Computed values

* Li1 N6 Ti5 (space group No. 12), spin-orbit: if heavy: r2SCAN phonon-limited resistivity at 300 K along the best direction in r2SCAN, with any correction for spin-orbit coupling 20.86 μΩ cm, ratio of the highest to the lowest resistivity by direction in r2SCAN, with any correction for spin-orbit coupling 1.56, phonon-limited resistivity at 77 K by Ziman's formula in r2SCAN, with any correction for spin-orbit coupling 1.55 μΩ cm, rise of the phonon-limited resistivity with temperature at 300 K in r2SCAN, with any correction for spin-orbit coupling 0.471 % per K, Drude lifetime of the electrons at 300 K in r2SCAN, with any correction for spin-orbit coupling 7.2 fs, plasma energy in r2SCAN, with any correction for spin-orbit coupling 4.98 eV
* B1 Be9 Co2 (space group No. 160), spin-orbit: if heavy: r2SCAN phonon-limited resistivity at 300 K along the best direction in r2SCAN, with any correction for spin-orbit coupling 20.30 μΩ cm, ratio of the highest to the lowest resistivity by direction in r2SCAN, with any correction for spin-orbit coupling 1.04, phonon-limited resistivity at 77 K by Ziman's formula in r2SCAN, with any correction for spin-orbit coupling 0.90 μΩ cm, rise of the phonon-limited resistivity with temperature at 300 K 0.508 % per K, Drude lifetime of the electrons at 300 K in r2SCAN, with any correction for spin-orbit coupling 20.0 fs, plasma energy in r2SCAN, with any correction for spin-orbit coupling 3.43 eV
* Mo2 Ni1 P3 (space group No. 194), spin-orbit: if heavy: r2SCAN phonon-limited resistivity at 300 K along the best direction in r2SCAN, with any correction for spin-orbit coupling 16.01 μΩ cm, ratio of the highest to the lowest resistivity by direction in r2SCAN, with any correction for spin-orbit coupling 4.55, phonon-limited resistivity at 77 K by Ziman's formula 2.35 μΩ cm, rise of the phonon-limited resistivity with temperature at 300 K in r2SCAN, with any correction for spin-orbit coupling 0.393 % per K, Drude lifetime of the electrons at 300 K in r2SCAN, with any correction for spin-orbit coupling 17.7 fs, plasma energy in r2SCAN, with any correction for spin-orbit coupling 3.58 eV
* B4 Nb1 Y1 (space group No. 55): r2SCAN phonon-limited resistivity at 300 K along the best direction in r2SCAN, with any correction for spin-orbit coupling 29.75 μΩ cm